{"compound": "HfCuKS3", "space_group": "Cmcm, orthorhombic", "method": "hybrid DFT (HSE06)", "E_form of the lowest-energy stoichiometric antisite pair [eV]": 2.11}